DFT results

According to DFT (PBEsol), the band of the Si-O stretch of OH bonded to Si (mixed with the motion of the slab's own bonds; bend of OH bonded to Si; the lower in wavenumber of 2 such; 2 modes per cell) at the reacting site after the step Mg-O-H* + HfCl4 → Mg-O-HfCl3* + HCl (earlier: MgCp2 binds at O-H and loses Cp as CpH, then H2O replaces the grafted group's Cp with OH, releasing CpH) on (101)-oriented alpha-cristobalite SiO<sub>2</sub> with 4.9 Q3 Si-OH surface sites per nm² (1.6 nm² cell) (remark: the product may have lower forms) has a mean length of the bonds involved in the stretch of 1.638 Å.

At the r2SCAN+rVV10 level, the band of the symmetric N-H stretch of weakly hydrogen-bonded NH2 bonded to Si (2 modes per cell) at the reacting site after the step N-MoF5* + NH3 → N-MoF4(NH2)* + HF (earlier: MoF6 binds at N-H and loses F as HF; one surface proton had also moved) on β-Si<sub>3</sub>N<sub>4</sub>(0001) with NH<sub>2</sub> and NH coverages of 6.0 and 6.0 nm⁻² (1.5 nm² cell) (remark: the product may have lower forms) shows a mean length of the bonds involved in the stretch of 1.011 Å, a Cartesian force constant of the bonded pair projected onto the bond axis of 41.9 eV/Å² and a length of the H···N hydrogen bond of 2.33 Å.

According to DFT (PBEsol), the band of the W-F stretch of F bonded to W (mixed with the bend of OH bonded to two Zn; the lower in wavenumber of 2 such; 2 modes per cell) at the reacting site after the step O-H* + WF6 → O-WF5* + HF on amorphous InGaZnO4 with 6.9 OH per nm² (1.2 nm² cell) (remark: one small patch, and a learned potential made the glass; the product may have lower forms) has a mean length of the bonds involved in the stretch of 1.905 Å.

According to r2SCAN+rVV10, the band of the Hf-O stretch of OH bonded to Hf (mixed with the bend of OH bonded to Hf; 2 modes per cell) at the reacting site before the step O-H* + HfCl4 → O-HfCl3* + HCl on amorphous HfO2 with 6.7 OH per nm² (1.2 nm² cell) (remark: one small patch, and a learned potential made the glass) has a mean length of the bonds involved in the stretch of 2.010 Å, a Cartesian force constant of the bonded pair projected onto the bond axis of 14.5 eV/Å² and a band composition (share of the assigned motion) of 63 %.

According to r2SCAN+rVV10, the band of the O-H stretch of OH bonded to Si (one mode per cell) at the reacting site after the step H2O(g) → OH* + H* (at the two atoms of one dimer (bare Si and bare Ge)) on otherwise H-covered Si(001)-2×1 (2.4 nm² cell) (remark: the product may have lower forms) has a mean length of the bonds involved in the stretch of 0.961 Å and a Cartesian force constant of the bonded pair projected onto the bond axis of 50.2 eV/Å².

At the r2SCAN+rVV10 level, the band of the C-C stretch of CH bonded to two C, Mo and Pt (mixed with the bend of CH bonded to two C and three Mo; the higher in wavenumber of 2 such; one mode per cell) at the reacting site after the step Pt(MeCp)Me3 → Pt(MeCp)Me2* + Me* on pristine Mo(110) slab (1.1 nm² cell) (remark: other bonds also changed, which the equation doesn't show; the product may have lower forms) shows a mean length of the bonds involved in the stretch of 1.535 Å, a Cartesian force constant of the bonded pair projected onto the bond axis of 11.7 eV/Å² and a band composition (share of the assigned motion) of 35 %.

At the rev-vdW-DF2 level, the band of the Al-O stretch of OH bonded to two Al (4 modes per cell) at the reacting site after the step O-H* + MoOCl4 → O-MoOCl3* + HCl on hydroxylated α-Al2O3(0001), with 15.3 bridging OH per nm² (1.4 nm² cell) (remark: the product may have lower forms) shows a mean length of the bonds involved in the stretch of 1.809 Å.